In diffusion along the Si-terminated 3C-SiC(111)/Cu(111) coincidence interface, matched at 13:9 surface cells, rotated by 13.9°, SiC strained by -1.4% and -1.4% / r2SCAN meta-GGA (remark: this method missed its lab check; an idealized interface) / migration energy of the In–vacancy pair on Cu sites along [-101] 0.85 eV / migration energy of the In–vacancy pair on Cu sites along [1-21] 0.85 eV